Y3SbBi2 [P-3m1]; hybrid DFT (HSE06); bulk modulus B_0: 60 GPa
NaYRuH6 [F-43m], -1.6% (111) biaxial strain; DFT (PBEsol); frequency of the lowest Γ-point optical mode (negative values denote imaginary frequencies): 173.5 1/cm; one-third of the trace of the high-frequency dielectric tensor: 5.591; mean long-wavelength refractive index: 2.365; linear birefringence (e-ray index minus o-ray index): -0.006
MgWRu2 [P4/mmm]; PET-OMat-S (machine-learned potential); bulk modulus B_0: 170 GPa
Ba2AgSi [R3m]; hybrid DFT (HSE06); atomic volume: 41.8 Å3/atom
WP (tungsten phosphide) [I4_1md]; optB88-vdW; calculated bandgap energy: 0.00 eV [expt.: WP (B31, Pnma): band gap = 0 eV (a metal, no gap)]
NbPtIn [F-43m]; PET-OMat-S (machine-learned potential) (remark: without LO-TO splitting); highest optical phonon frequency at Γ: 179 1/cm
Heusler GdCu2In; LDA+U; D(E) averaged from about 0.2 eV below to about 0.2 eV above E_F: 0.334 states/eV per atom; average v_F: 6.555 10⁵ m/s; spin polarisation near the Fermi level: -19.51 %; maximum spin magnetic moment on a single atom: 7.078 Bohr magnetons
R-niobium(V) oxide; DFT (LDA) (remark: doubtful: it includes the strain energy of another functional's geometry); ΔH_f: -3.04 eV/atom [expt.: Nb2O5 (phase not stated): formation enthalpy = -1900.8 kJ/mol (298 K)]
NiPdAg2O4 [P2/m], +2% (001) biaxial strain; PET-MAD-S 1.6 (machine-learned potential); frequency of the lowest Γ-point optical mode (negative values denote imaginary frequencies): -92.08 1/cm
Heusler ScAg2In; SCAN; ΔH_f: -0.39 eV/atom
Sc2TeSe3 [P1], (010) biaxial strain, ε_∥ = -4.5%, ε_⊥ = 0; DFT (r2SCAN); frequency of the lowest Γ-point optical mode (negative values denote imaginary frequencies): 48.33 1/cm
Mn6InGaC2 [Fm-3m]; DFT (r2SCAN); a-axis length: 8.050 Å; volumetric mass density: 6.854 g/cm^3; average nearest-neighbor distance: 2.179 Å; minimum first-shell distance around C: 2.012 Å; distance from carbon to the furthest atom in its first coordination sphere: 2.012 Å
FrAg3S2 [P-3m1]; DFT (r2SCAN); ΔH_f: -0.53 eV/atom
ScZr3 [P-6m2]; hybrid DFT (HSE06); frequency of the lowest Γ-point optical mode (negative values denote imaginary frequencies): 80.24 1/cm
ZrRuCuZn [Pmmm]; DFT (PBEsol); frequency of the lowest Γ-point optical mode (negative values denote imaginary frequencies): 124.6 1/cm; e-ph coupling constant: 0.547; electronic MFP λ_e (T = 300 K): 3.912 nm
TiCuAl [Imma]; DFT (PBEsol); atomic volume: 14.2 Å3/atom
SrCaPt3Zn [R3m], under 5 GPa; WC; atomic volume: 18.1 Å3/atom
InGaNAs [R3m], -3% (0001) biaxial strain; r2SCAN+D4; atomic volume: 18.1 Å3/atom
TiNbCN [P2_1/m]; DFT (PBEsol); ΔH_f: -1.21 eV/atom
Ba3Sr3As2PBr3 [Cm], +2.4% (010) biaxial strain; DFT (r2SCAN); ΔE vs. the undeformed cell: 6.828 meV per atom; mean biaxial stress (tension positive): 1.234 GPa
stannite Ag2CoSnS4; hybrid DFT (HSE06); calculated bandgap energy: 1.54 eV
Sn2Bi2Te2S3 [Cm]; SevenNet-l3i5 (machine-learned potential); highest Γ-point phonon frequency of the simulation cell: 211.8 1/cm
RbCdIrBr4Cl2 [C2], +3.6% biaxial strain in the (100) plane; DFT (PBEsol); ΔE vs. the undeformed cell: 4.811 meV per atom; mean biaxial stress (tension positive): 0.544 GPa
Ni3Si2 [R-3m]; r2SCAN+rVV10; ΔH_f: -0.47 eV/atom [expt.: Ni3Si2 (orthorhombic, Cmc21): formation enthalpy = -224 kJ/mol, or -0.464 eV/atom (298 K)]
TiV2CN2 [P3m1]; DFT (r2SCAN); atomic volume: 9.2 Å3/atom
Ga3PAsBi [Imm2], in the Ga3PAsSb lattice; DFT (r2SCAN); average nearest-neighbor distance: 2.454 Å; average Bi-site bond length (4 nearest neighbors): 2.634 Å
Mg3Hf5ZrN3 [Cm]; PET-OMAD-S (machine-learned potential); ΔH_f: -0.97 eV/atom
VSe2 (vanadium diselenide) [P6_3mc]; rVV10; volumetric mass density: 5.518 g/cm^3; average nearest-neighbor distance: 2.518 Å; a-axis length: 3.404 Å; cell length c: 12.53 Å; average Se-site bond length (3 nearest neighbors): 2.519 Å
BaAg2Cl8 [I422]; hybrid DFT (HSE06) (remark: doubtful); m_h* (harmonic average over directions): 2.461 m_e
SrMgPdGe2 [I-4m2]; HSE03; elastic stiffness coefficient c33: 139.0 GPa; elastic stiffness coefficient c44: 50.04 GPa; Poisson's ratio (Hill): 0.240; isotropic aggregate V_P: 4.698 km s⁻¹; polycrystalline transverse sound velocity: 2.749 km s⁻¹; Debye temperature (elastic): 329.5 K
TiRh4 [I4/mmm], in the CrRh4 lattice; DFT (PBEsol); D(E) averaged from about 0.2 eV below to about 0.2 eV above E_F: 1.143 states/eV per atom
Ag2CdSnSTe3 [Cm], -1% uniaxial strain along [010]; r2SCAN+rVV10; calculated minimum direct energy gap: 0.261 eV